Computed values

compound; space group; case; method; remark; result
the reaction SiH2Cl2* → SiH2Cl* + Cl* on Si-terminated C54-TiSi2(111) precovered with 8.8 Br per nm²; -; 1.36 nm² cell; r2SCAN+rVV10//rev-vdW-DF2; "the same calculation in rev-vdW-DF2 missed its lab check on clean surfaces' barriers; the layer has a lower arrangement that the search missed; the surface itself rearranges; counts from the reactant's rearranged layer; the top may be too high, as its layer is in a higher form than the reactant's; the search may have missed a lower arrangement of the layer; may include a further rebuilding of the surface; the layer is metastable; only an estimate, as no saddle converged"; transition-state energy relative to the gas-phase reactant 2.96 eV
Pca2₁ Hf0.5Zr0.5O2 with 6.25% Ge on the cation sites; -; (111)-oriented film at +1% epitaxial strain, biaxial, one Hf15Zr15Ge2O64 special quasirandom structure, uniform switching through the t-phase; DFT (PBEsol); "not checked against measurements; the tetragonal structure is distorted"; "ΔE_sw (switching barrier) 33.4 meV per formula unit; relative energy of the reversed state (initial state = 0, dopants not redistributed) 12.8 meV per formula unit; P_s = ΔP/2 along the c axis 43.2 μC/cm²"
fluorite-type PtSn2; Fm-3m, #225; geometry optimized at the r²SCAN level; DFT (PBEsol); -; "ballistic conductance per unit area across the (001) plane 0.495 ×10¹⁵ S/m²; ballistic conductance per unit area across the (110) plane 0.533 ×10¹⁵ S/m²; ballistic conductance per unit area across the (111) plane 0.568 ×10¹⁵ S/m²"
SrTiO3 in its perovskite form; -; film orientation: (111), biaxial strain: -2%, SG: P-1, axes: pseudocubic, a ≤ b ≤ c; DFT (PBEsol); not checked against measurements; "lattice parameter a 3.848 Å; b-axis lattice constant 3.859 Å; lattice parameter c 3.866 Å; V/f.u. 57.36 Å³; mean bridging-anion bond angle between neighbouring octahedra 169.6 deg; maximum angular distortion of the unit cell from 90° 1.4 deg"